DFT-HSE06 gives BiInO8Sn2 in Immm, No. 71 a calculated least direct gap of 1.30 eV.
DFT-HSE06 predicts that LiO5SiTa in P21/c, No. 14 has a calculated least direct gap of 5.53 eV.
HSEsol gives Ca8Ga12O27 in R3m, No. 160 a calculated least direct gap of 4.53 eV, a calculated band gap with spin-orbit coupling of 4.48 eV, a density of 3.66 g/cm³ and an energy above competing phases of 45 meV/atom.
DFT-HSE06 gives InNaSe2 in R-3m, No. 166 a calculated least direct gap of 2.12 eV.